Calculated properties

When La4FeAu [C2/c] is calculated with DFT (r2SCAN), the plasma energy ħω_p is 1.80 eV, the square root of the mean-square Fermi velocity is 2.04 ×10⁵ m/s, the figure of merit ρ0λ is 33.1 ×10⁻¹⁶ Ω m², the smallest principal plasma frequency is 1.65 eV, the ħω_p (max) is 1.91 eV and the ρ × λ (best axis) is 29.5 ×10⁻¹⁶ Ω m².

We ran DFT (r2SCAN) on In₆ZnMg₁₀ [P3̄1m, no. 162] and found that its plasma energy ħω_p is 5.74 eV, its square root of the mean-square Fermi velocity is 8.42 ×10⁵ m/s, its figure of merit ρ0λ is 13.4 ×10⁻¹⁶ Ω m², its smallest principal plasma frequency is 5.57 eV, its ħω_p (max) is 6.06 eV and its ρ × λ (best axis) is 12.3 ×10⁻¹⁶ Ω m².

When Gd₂SbI₂ [P3̄m1, no. 164] is calculated with r2SCAN+rVV10, the plasma energy ħω_p is 2.81 eV, the square root of the mean-square Fermi velocity is 5.55 ×10⁵ m/s, the figure of merit ρ0λ is 34.9 ×10⁻¹⁶ Ω m², the smallest principal plasma frequency is 0.57 eV, the ħω_p (max) is 3.42 eV and the ρ × λ (best axis) is 23.6 ×10⁻¹⁶ Ω m².

When Fe₄Ge [P1̄, no. 2] is calculated with DFT (r2SCAN), the plasma energy ħω_p is 4.69 eV, the square root of the mean-square Fermi velocity is 5.22 ×10⁵ m/s, the figure of merit ρ0λ is 13.5 ×10⁻¹⁶ Ω m², the smallest principal plasma frequency is 4.42 eV, the ħω_p (max) is 4.89 eV and the ρ × λ (best axis) is 12.6 ×10⁻¹⁶ Ω m².

We ran DFT (r2SCAN) on Au₄MgY₅ [P4/mmm, no. 123] and found that its plasma energy ħω_p is 4.47 eV, its square root of the mean-square Fermi velocity is 5.46 ×10⁵ m/s, its figure of merit ρ0λ is 14.2 ×10⁻¹⁶ Ω m², its smallest principal plasma frequency is 4.09 eV, its ħω_p (max) is 4.65 eV and its ρ × λ (best axis) is 13.3 ×10⁻¹⁶ Ω m².

We ran DFT (r2SCAN) on PtPdLaSi [P4/nmm, no. 129] and found that its plasma energy ħω_p is 4.47 eV, its square root of the mean-square Fermi velocity is 5.76 ×10⁵ m/s, its figure of merit ρ0λ is 14.6 ×10⁻¹⁶ Ω m², its smallest principal plasma frequency is 4.30 eV, its ħω_p (max) is 4.56 eV and its ρ × λ (best axis) is 13.4 ×10⁻¹⁶ Ω m².

We ran DFT (r2SCAN) on GaCuMg₄ [C2/c, no. 15] and found that its plasma energy ħω_p is 5.33 eV, its square root of the mean-square Fermi velocity is 7.71 ×10⁵ m/s, its figure of merit ρ0λ is 14.6 ×10⁻¹⁶ Ω m², its smallest principal plasma frequency is 4.97 eV, its ħω_p (max) is 5.65 eV and its ρ × λ (best axis) is 13.4 ×10⁻¹⁶ Ω m².

We ran r2SCAN+rVV10 on Bi₃Pd₄Ba₂Sb [P4̄m2, no. 115] and found that its plasma energy ħω_p is 3.72 eV, its square root of the mean-square Fermi velocity is 5.06 ×10⁵ m/s, its figure of merit ρ0λ is 20.0 ×10⁻¹⁶ Ω m², its smallest principal plasma frequency is 1.67 eV, its ħω_p (max) is 4.40 eV and its ρ × λ (best axis) is 14.8 ×10⁻¹⁶ Ω m².